DFT results

crystal  case  theory  remark  ⁶⁷Zn quadrupole coupling constant (C_Q) [MHz]
amorphous InGaZnO4  Zn atom (bonded to 4 O; 3.54 Å from the defect) at an O vacancy (charge +2; the missing O was bonded to 1 Ga and 3 Zn; nearest metals Zn at 2.1 Å, Zn at 2.1 Å, Ga at 2.1 Å, Zn at 2.3 Å and Ga at 3.1 Å)  HSE06 on r²SCAN geometries  such values missed their lab check; a learned potential made the glass; the sign means little, as η is near 1  14.7
amorphous 1:1:2 indium-gallium-zinc oxide  Zn atom (bonded to 4 O; 3.13 Å from the defect) at interstitial H (charge +1; as a hydroxyl; nearest metals Zn at 2.2 Å, Zn at 2.4 Å, Zn at 2.5 Å, Ga at 2.5 Å and In at 2.7 Å)  LAK on r²SCAN geometries  such values missed their lab check; a learned potential made the glass  19.8
In-Zn-O in the amorphous phase (In:Zn at. ratio 1:5)  Zn atom (bonded to 4 O; 3.85 Å from the defect) at interstitial H (charge -1; as a hydroxyl; nearest metals Zn at 2.3 Å, Zn at 2.4 Å, Zn at 2.4 Å, Zn at 2.5 Å and In at 2.8 Å)  HSE06 on r²SCAN geometries  such values missed their lab check; a learned potential made the glass; it may ionize in a larger cell; metals trap two of the electrons, and in HSE06 such forms are almost never as stable as charge +1  -20.9
amorphous 1:3:6 indium-gallium-zinc oxide  Zn atom (bonded to 4 O; 2.43 Å from the defect) at interstitial H (charge -1; as a hydroxyl; nearest metals Zn at 2.4 Å, Zn at 2.4 Å, Zn at 2.6 Å, Ga at 2.7 Å and Ga at 2.8 Å)  HSE06 on r²SCAN geometries  such values missed their lab check; a learned potential made the glass; metals trap two of the electrons, and in HSE06 such forms are almost never as stable as charge +1; includes a lasting rearrangement of the glass  24.9